First-principles data

| formula | system | method | remark | reaction energy of ligand uptake [eV] |
|---|---|---|---|---|
| β-ZrF₄(100) with one ZrF₄ adunit | reaction Zr* + NMe3(g) → Zr(NMe3)* at the added Zr atom (originally bonded to 6 F), 1.54 nm² cell | RPBE//r2SCAN+rVV10 | not checked against measurements | -0.55 |
| SrF2(111) | reaction Sr* + F* + SiI4(g) → SrI* + SiFI3(g) at a top Sr atom (originally bonded to 7 F), 1.29 nm² cell | ωB97M-V//r2SCAN+rVV10 | not checked against measurements | -0.87 |
| (101̄4) MnCl₂ surface | reaction Mn(CF3COO)* + Cl* + CF3COOH(g) → Mn(CF3COO)2* + HCl(g) at a top Mn atom (originally bonded to 5 Cl), 1.58 nm² cell | ωB97M-V//r2SCAN+rVV10 | not checked against measurements | 0.16 |
| (112̄0) face of alpha-AlF₃ | reaction AlBr2* + F* + SiBr4(g) → AlBr3* + SiFBr3(g) at a top Al atom (originally bonded to 5 F), 1.39 nm² cell | ωB97M-V//r2SCAN+rVV10 | not checked against measurements; a state may be metastable | 0.04 |
| surface-fluorinated monoclinic ZrO₂(1̄11) (F coverage: 18.0 atoms/nm²) | reaction ZrI3* + F* + HI(g) → ZrI4* + HF(g) at a top Zr atom (originally bonded to 6 F; already out on the surface, 6.4 Å from its lattice site), in a rebuilt form of the surface, 1.33 nm² cell | r2SCAN+rVV10 | not checked against measurements; a state may be metastable; includes a rearrangement of the surface; the surface has many rebuilt forms, and lower ones may exist; the surface is metastable, as it has a lower form | 0.54 |
| β-phase PbF₂(111) | reaction Pb(NH3)* + NH3(g) → Pb(NH3)2* at a top Pb atom (originally bonded to 7 F), 1.35 nm² cell | ωB97M-V//r2SCAN+rVV10 | not checked against measurements; a state may be metastable | -0.31 |
| HfF4(-111) | reaction Hf(OCH3)* + F* + CH3OH(g) → Hf(OCH3)2* + HF(g) at a top Hf atom (originally bonded to 6 F), 1.78 nm² cell | r2SCAN+rVV10 | not checked against measurements; a state may be metastable | 0.22 |
| (011̄2) InF₃ surface | reaction In(OiPr)2* + F* + iPrOH(g) → In(OiPr)3* + HF(g) at a top In atom (originally bonded to 6 F), 1.17 nm² cell | RPBE//r2SCAN+rVV10 | not checked against measurements; a state may be metastable | 1.36 |